DFT results

Task: estimate the PBEsol ΔSCF on r²SCAN+rVV10 geometries result for an N atom (bonded to 2 C and Si, and to Al of the surface) of intact adsorbed SiH3(NMe2) on clean AlN(10-10) (areal coverage of 1.08 per square nanometer) (remark: its lab check passed, but had no case like this; at best metastable, as a reacted form is lower).
Answer: EB(N 1s) (adsorbate-free surface E_vac = 0, calibrated to one experimental line) 404.08 eV and ΔEB(N 1s) relative to the substrate line 2.72 eV

Task: estimate the r²SCAN ΔSCF on r²SCAN+rVV10 geometries result for an N atom (bonded to 2 C and Sn; one of 2 alike) of intact adsorbed Sn(NMe2)4 on fluorinated m-HfO2(-111) slab with 18.3 F atoms per nm² of surface (areal coverage of 0.76 per square nanometer) (remark: its lab check passed, but had no case like this; the surface is metastable, as it has a lower form; a bond of the surface opens).
Answer: EB(N 1s) (adsorbate-free surface E_vac = 0, calibrated to one experimental line) 405.63 eV

Task: estimate the PBEsol ΔSCF on r²SCAN+rVV10 geometries result for an N atom (in C9H17N2O3Zr; bonded to 2 C and Zr, and to Zr of the surface; one of 2 alike) of the adsorbed product of the step O-Zr(C5H5)(NMe2)2* + O3 → O-Zr(C5H5)(NMe2)(NMeCH2-OOOH)* (earlier: ZrCp(NMe2)3 binds at O-H and loses NMe2 as HNMe2) on hydroxylated monoclinic ZrO2(-111), with 4.5 bridging OH per nm² (coverage 0.75 per nm²) (remark: its lab check passed, but had no case like this; the product may have lower forms).
Answer: EB(N 1s) (adsorbate-free surface E_vac = 0, calibrated to one experimental line) 402.88 eV

Q: What does PBEsol ΔSCF on r²SCAN+rVV10 geometries give for an N atom (bonded to 2 C and Zr, and to Al of the surface) of intact adsorbed Zr(NEtMe)4 on a-Al2O3 with OH coverage of 7.2 nm⁻² (areal coverage of 0.45 per square nanometer) (remark: its lab check passed, but had no case like this; one small patch, and a learned potential made the glass; the surface is metastable, as it has a lower form; at best metastable, as a reacted form is lower; a bond of the surface opens)?
A: The EB(N 1s) (adsorbate-free surface E_vac = 0, calibrated to one experimental line) is 403.46 eV.

Task: estimate the PBEsol ΔSCF on r²SCAN+rVV10 geometries result for an N atom (bonded to H and 2 Si, and to Si of the surface) of intact adsorbed SiMe3(NHSiMe3) on clean NiSi(010) slab (Miller indices referred to the Pnma cell with b shortest) (areal coverage of 0.44 per square nanometer) (remark: its lab check passed, but had no case like this; the thin slab distorts; the surface is metastable, as it has a lower form; at best metastable, as a reacted form is lower).
Answer: N 1s BE (vs. EF, one-point calibration to experiment) 399.49 eV

Q: What does HSE06 ΔSCF on r²SCAN+rVV10 geometries give for an N atom (in a molecule with no bond to the surface; bonded to 2 C and Zr; one of 3 alike) of intact adsorbed ZrCp(NMe2)3 on TMS-functionalized α-cristobalite SiO2(101) with 2.4 O-TMS and 2.4 OH per nm² (areal coverage of 0.61 per square nanometer) (remark: its lab check passed, but had no case like this; one of several forms of this termination)?
A: The EB(N 1s) (adsorbate-free surface E_vac = 0, calibrated to one experimental line) is 402.07 eV.

Task: estimate the PBEsol ΔSCF on r²SCAN+rVV10 geometries result for an N atom (in C4H12GaN2; bonded to 2 C and Ga) of the adsorbed product of the step O-H* + Ga(NMe2)3 → O-Ga(NMe2)2* + HNMe2 on hydroxylated wurtzite ZnO(0001) (5.6 bridging OH/nm²) (areal coverage of 0.92 per square nanometer) (remark: its lab check passed, but had no case like this; the slab has an unscreened polarization field; the slab's own field lowers the top's lines by roughly 0.2 eV against the substrate's; the product may have lower forms).
Answer: EB(N 1s) (adsorbate-free surface E_vac = 0, calibrated to one experimental line) 400.98 eV

Task: estimate the HSE06 ΔSCF on r²SCAN+rVV10 geometries result for a surface N atom (bonded to 3 Ga, and to Mo of the adsorbate; 0.1 Å above the adsorbate-free surface's top heavy atom) beside intact adsorbed MoF6 on clean GaN(10-10) (areal coverage of 1.01 per square nanometer) (remark: its lab check passed, but had no case like this; less sure, as electrons probably drifted into a level that the hole pulls down).
Answer: EB(N 1s) (adsorbate-free surface E_vac = 0, calibrated to one experimental line) 402.94 eV and ΔEB(N 1s) relative to the substrate line 1.15 eV

Q: What does PBEsol ΔSCF on r²SCAN+rVV10 geometries give for an N atom (in a molecule with no bond to the surface; bonded to 2 C and Hf; accepting an H bond from N; one of 4 alike) of intact adsorbed Hf(NEtMe)4 on (0001) surface of β-Si3N4 with NH2 and NH coverages of 6.0 and 6.0 nm⁻² (areal coverage of 0.67 per square nanometer) (remark: its lab check passed, but had no case like this)?
A: The EB(N 1s) (adsorbate-free surface E_vac = 0, calibrated to one experimental line) is 402.25 eV and the ΔEB(N 1s) relative to the substrate line is 1.70 eV.

Q: What does r²SCAN ΔSCF on r²SCAN+rVV10 geometries give for an N atom (in C9H24N3Ti; bonded to 2 C and Ti; one of 3 alike) of the adsorbed product of the step O-H* + Ti(NEtMe)4 → O-Ti(NEtMe)3* + HNEtMe on hydroxylated (001) face of anatase-phase TiO2 bearing 4.7 terminal OH groups per square nanometer (areal coverage of 0.78 per square nanometer) (remark: its lab check passed, but had no case like this; the real surface's full reconstruction is left out; the product may have lower forms)?
A: The EB(N 1s) (adsorbate-free surface E_vac = 0, calibrated to one experimental line) is 402.85 eV.

Q: What does HSE06 ΔSCF on r²SCAN+rVV10 geometries give for an N atom (in C4H12HfN2; bonded to 2 C and Hf, and to Zn of the surface) of the adsorbed product of the step Hf(NMe2)3* → Hf(NMe2)2* + NMe2* (earlier: Hf(NMe2)4 dissociates at its bond to NMe2) on bare non-crystalline InGaZnO4 (areal coverage of 0.86 per square nanometer) (remark: its lab check passed, but had no case like this; one small patch, and a learned potential made the glass; the product may have lower forms)?
A: The EB(N 1s) (adsorbate-free surface E_vac = 0, calibrated to one experimental line) is 404.14 eV.

Q: What does r²SCAN ΔSCF on r²SCAN+rVV10 geometries give for a surface N atom (bonded to 4 Ta, and to Sn of the adsorbate; 0.3 Å above the adsorbate-free surface's top heavy atom) beside intact adsorbed Sn(NMe2)4 on bare cubic TaN(100), distorted (coverage 0.65 per nm²) (remark: its lab check passed, but had no case like this; the thin slab distorts; the surface is metastable, as it has a lower form; the slab is probably too thin, so it may be 0.4 eV off; at best metastable, as a reacted form is lower)?
A: The N 1s BE (vs. EF, one-point calibration to experiment) is 397.91 eV, the ΔEB(N 1s) relative to the substrate line is -0.52 eV, the initial-state contribution to the N 1s core-level shift relative to the substrate peak is -0.53 eV and the final-state relaxation term in BE(N 1s) − BE(substrate N 1s) is 0.01 eV.

Q: What does PBEsol ΔSCF on HSE06 geometries give for an added N atom (bonded to 1 H at 1.02 Å and 2 Si at 1.71 to 1.73 Å; 0.8 Å into the Si from the interface) at a regular Si-Si bond with added NH (charge 0; 0.8 Å into the Si from the interface) in a stack of nitrided SiO2 on Si(001) (remark: atoms' shifts narrowly missed their lab check; one small model of the interface)?
A: The N 1s BE (vs. Si VBM, calibrated to one measured peak) is 397.52 eV.

Q: What does RPBE ΔSCF on r²SCAN+rVV10 geometries give for an N atom (bonded to 3 F, and to Co of the surface) of intact adsorbed NF3 on bare Co(0001) (coverage 1.19 per nm²) (remark: its lab check passed, but had no case like this; at best metastable, as a reacted form is lower)?
A: The N 1s BE (vs. EF, one-point calibration to experiment) is 404.46 eV.

Task: estimate the r²SCAN ΔSCF on r²SCAN+rVV10 geometries result for an N atom (in C6H18N3Ti; bonded to 2 C and Ti; one of 3 alike) of the adsorbed product of the step Si-H* + Ti(NMe2)4 → Si-Ti(NMe2)3* + HNMe2 on Si0.5Ge0.5(100)(2×1) surface with one hydrogen atom bonded to each end of every dimer (areal coverage of 0.82 per square nanometer) (remark: its lab check passed, but had no case like this; one random arrangement of the alloy; the product may have lower forms).
Answer: EB(N 1s) (adsorbate-free surface E_vac = 0, calibrated to one experimental line) 402.88 eV

Q: What does HSE06 ΔSCF on r²SCAN+rVV10 geometries give for an N atom (bonded to 3 Si of the surface) of reacted NF3 (split into N (on Si) and 3 × F (on Si)) on Si(100)-(2×1), with one F on each dimer atom (coverage 0.85 per nm²) (remark: other products may be lower)?
A: The EB(N 1s) (adsorbate-free surface E_vac = 0, calibrated to one experimental line) is 404.15 eV.

Q: What does RPBE ΔSCF on r²SCAN+rVV10 geometries give for an N atom (in H3N2; bonded to H and N, and to 2 Ag of the surface) of the adsorbed product of the step N2H4 → NHNH2* + H* (N2H4 dissociates at a bond to H) on bare Ag(111) (coverage 0.87 per nm²) (remark: the product may have lower forms)?
A: The N 1s BE (vs. EF, one-point calibration to experiment) is 397.97 eV.

Task: estimate the r²SCAN ΔSCF on r²SCAN+rVV10 geometries result for an N atom (in H3N2; bonded to 2 H and N, and to W of the surface) of the adsorbed product of the step N2H4 → NHNH2* + H* (N2H4 dissociates at a bond to H) on W(110), with half a layer of O in threefold hollows (2×1) (coverage 0.88 per nm²) (remark: its lab check passed, but had no case like this; the product may have lower forms).
Answer: N 1s BE (vs. EF, one-point calibration to experiment) 400.80 eV

Q: What does PBEsol ΔSCF on r²SCAN geometries give for an N atom (bonded to 5 Ti at 1.95 to 2.42 Å; 2.9 Å from the defect's centre; 0.3 Å into the electrode from the electrode's outer plane) at O on N's site (0.3 Å into the electrode from the electrode's outer plane) in a stack of monoclinic HfO2(010) between TiN(001) electrodes with 7.5 more O per nm² (remark: atoms' shifts narrowly missed their lab check; one small model of the interface)?
A: The Fermi-level-referenced N 1s binding energy (calibrated with one measured line) is 396.39 eV, the ΔEB(N 1s) relative to the electrode-interior average without the defect is -0.90 eV, the initial-state N 1s CLS vs. the mean electrode-interior line without the defect is -0.86 eV and the final-state contribution to the N 1s core-level shift relative to the mean line inside the electrode without the defect is -0.04 eV.

Q: What does PBEsol ΔSCF on r²SCAN geometries give for an N atom (bonded to 6 Ti at 2.15 to 2.17 Å; 3.0 Å from the defect's centre; 3.5 Å into the electrode from the electrode's outer plane that the polarization points away from) at O on N's site (3.5 Å into the electrode from the electrode's outer plane that the polarization points towards) in a stack of orthorhombic Hf0.5Zr0.5O2 between TiN(111) electrodes with 5.6 more O per nm² (remark: atoms' shifts narrowly missed their lab check; one small model of the interface; the oxide has a head-to-head domain wall)?
A: The Fermi-level-referenced N 1s binding energy (calibrated with one measured line) is 397.25 eV, the ΔEB(N 1s) relative to the electrode-interior average without the defect is 0.01 eV, the initial-state N 1s CLS vs. the mean electrode-interior line without the defect is 0.01 eV and the final-state contribution to the N 1s core-level shift relative to the mean line inside the electrode without the defect is 0.00 eV.

Q: What does r²SCAN ΔSCF on r²SCAN+rVV10 geometries give for an N atom (in F2N; bonded to 2 F, and to Ge of the surface) of reacted NF3 (split into F2N (on Ge) and F (on Ge)) on (2×1)-reconstructed Ge(100) surface with each dimer atom capped by one H (areal coverage of 0.78 per square nanometer) (remark: other products may be lower; less sure, as electrons probably drifted into a level that the hole pulls down)?
A: The EB(N 1s) (adsorbate-free surface E_vac = 0, calibrated to one experimental line) is 406.34 eV.

Q: What does r²SCAN ΔSCF on r²SCAN+rVV10 geometries give for an N atom (in H3N2; bonded to H and N, and to 2 In of the surface) of the adsorbed product of the step OH* + N2H4 → NHNH2* + H2O on hydroxylated (111)-oriented slab of bixbyite In2O3 with 3.4 bridged OH groups per nm² (areal coverage of 0.56 per square nanometer) (remark: the product may have lower forms)?
A: The EB(N 1s) (adsorbate-free surface E_vac = 0, calibrated to one experimental line) is 403.30 eV.

Q: What does r²SCAN ΔSCF on r²SCAN+rVV10 geometries give for a surface N atom (bonded to 3 Ti, and to Ti of the adsorbate; 0.2 Å above the adsorbate-free surface's top heavy atom) beside the adsorbed product of the step N-Ti(C5H5)(NMe2)2* + NH3 → N-Ti(C5H5)(NH2)(NMe2)* + HNMe2 (earlier: TiCp(NMe2)3 binds at N-H and loses NMe2 as HNMe2) on TiN(111), with a full layer of NH in the places of the next N (coverage 1.08 per nm²) (remark: its lab check passed, but had no case like this; an idealized termination; the product may have lower forms)?
A: The N 1s BE (vs. EF, one-point calibration to experiment) is 396.18 eV, the ΔEB(N 1s) relative to the substrate line is -1.04 eV, the initial-state contribution to the N 1s core-level shift relative to the substrate peak is -1.04 eV and the final-state relaxation term in BE(N 1s) − BE(substrate N 1s) is 0.00 eV.

Task: estimate the HSE06 ΔSCF result for an added N atom (bonded to 3 Si at 1.83 to 1.86 Å; 1.0 Å into the Si from the interface) at a Si dangling bond (backed by three Si) with N in place of the Si (charge 0; 1.0 Å into the Si from the interface) in a stack of HfO2 on Si(001) (remark: atoms' shifts narrowly missed their lab check; one small model of the interface).
Answer: N 1s BE (vs. Si VBM, calibrated to one measured peak) 397.15 eV